hexagonal ScPd₂Al₃ (space group P6/mmm) by PET-OMat-S (machine-learned potential) → shear modulus (Hill average) 58.39 GPa, Young's modulus (Hill average) 150.2 GPa, elastic constant C11 176.9 GPa, elastic constant C12 69.67 GPa, elastic constant C13 84.63 GPa, elastic constant C33 239.3 GPa
monoclinic Fr₃Cs₃H₂Cl₄ (space group C2/m) by r2SCAN → mean distance from the Cl site to its 6 nearest neighbours 3.518 Å
monoclinic GaAlAs₂ (space group P2/m), with the lattice vectors of GaAlP₂ by HISS → calculated band gap 0.74 eV
orthorhombic H₅NBr₂ (space group Imm2) by vdW-DF3-opt1 → bulk modulus 15 GPa
hexagonal Zr₂Cd (space group P6₃/mmc) by PBEsol → formation energy -0.04 eV/atom
VTiSiC3 (space group P3m1), +2.4% shear strain between [11-20] and [1-100] by PBEsol (remark: without LO-TO splitting) → highest zone-center phonon frequency 781 cm-1
Ta4P4Te3Se (space group C2) by vdW-DF-C09 (remark: doubtful: it includes the strain energy of another functional's geometry) → formation energy -0.52 eV/atom
tetragonal magnesium tin nitride (space group I4₁/amd) by LAK → mean electron effective mass 0.22 m_e
orthorhombic strontium scandate (space group Ama2) by PBEsol (remark: without LO-TO splitting) → highest zone-center phonon frequency 728 cm-1
tetragonal lithium zinc phosphide (space group P4/nmm) by PBEsol → elastic Debye temperature 362.5 K
tetragonal CaAg₂GaGe (space group I4mm) by PBEsol → bulk modulus 74 GPa
tetragonal MgCdS₂ (space group P4̄m2), biaxial ε_∥ = -3.6%, (001) plane by B3LYP → calculated smallest direct gap 3.427 eV
tetragonal VCo₃Zn₂ (space group P4/mmm) by HSE06 → density of states within about 0.2 eV of the Fermi level 0.309 states/eV per atom
YScPdPt (space group Amm2) by PET-OMat-S (machine-learned potential) → lowest optical phonon at the zone centre (negative if imaginary) 85.21 cm⁻¹
BAl4As4Sb (space group I-4m2), +1.5% shear strain between [100] and [001] by PET-OMAD-S+D3(BJ) (machine-learned potential) → lowest optical phonon at the zone centre (negative if imaginary) 50.43 cm⁻¹
TiIrRuSn (space group I-4m2) by LDA → formation energy -0.54 eV/atom
half-Heusler ErPtBi, biaxial ε_∥ = +2%, (001) plane by HSE06 → net magnetic moment 1.00 μB/atom
rhombohedral ZnIn₄P₄Se (space group R3m) by PBEsol (remark: without LO-TO splitting) → highest zone-center phonon frequency 350 cm-1
RbNiBiF6 (space group P3) by HSE06 → calculated band gap 5.72 eV
tetragonal Ti₅Rh (space group P4/mmm) by HSE06 → density of states within about 0.2 eV of the Fermi level 0.793 states/eV per atom
tetragonal LaLuP₂ (space group P4/mmm) by PET-MAD-S 1.6 (machine-learned potential) → lowest optical phonon at the zone centre (negative if imaginary) 85.04 cm⁻¹
Cd3Zn3Te5Se (space group Cm) by r²SCAN+rVV10 → lowest optical phonon at the zone centre (negative if imaginary) 36.05 cm⁻¹
PdCo8 (space group I4/mmm), +3% biaxial strain in the (001) plane by optB88-vdW → calculated band gap 0.00 eV
monoclinic AlNb₂Mo₃ (space group P2/m) by HSE06 → calculated band gap 0.00 eV